Computed values

Crystal; Space group; Theory; Result
LiHgNpO5; C2/c; r2SCAN shifted to the HSE06 gap + SOC; "refractive index in the long-wavelength limit 2.15; high-frequency dielectric constant 4.61; refractive index at 589 nm 2.30; optical anisotropy Δn in the long-wavelength limit 0.136; birefringence Δn at 589 nm 0.195; photon energy hν at the 1 per micron onset of direct absorption 2.34 eV"
Na3Tm2BiS6; C2/m; r2SCAN shifted to the HSE06 gap; "refractive index in the long-wavelength limit 2.40; high-frequency dielectric constant 5.75; refractive index at 589 nm 2.54; optical anisotropy Δn in the long-wavelength limit 0.152; birefringence Δn at 589 nm 0.187; Abbe value 13"
Na2GeSe3; P21/c; r2SCAN+rVV10 shifted to the HSE06 gap; "refractive index in the long-wavelength limit 2.29; high-frequency dielectric constant 5.26; refractive index at 589 nm 2.46; optical anisotropy Δn in the long-wavelength limit 0.087; birefringence Δn at 589 nm 0.085; photon energy hν at the 1 per micron onset of direct absorption 2.77 eV"
Cs5TaO4Cl2; Amm2; r2SCAN+rVV10 shifted to the HSE06 gap; "refractive index in the long-wavelength limit 1.68; high-frequency dielectric constant 2.84; refractive index at 589 nm 1.71; optical anisotropy Δn in the long-wavelength limit 0.006; birefringence Δn at 589 nm 0.006; Abbe value 46"